| Crystal | Space group | Case | Method | Electron work function [eV] |
|---|---|---|---|---|
| hexagonal Ni3Ta4 | P6/mmm | (10-11) surface, spin polarisation off | r2SCAN | 3.70 |
| orthorhombic Rh3Cr2 | Cmcm | (100) surface | r2SCAN+rVV10 | 4.10 |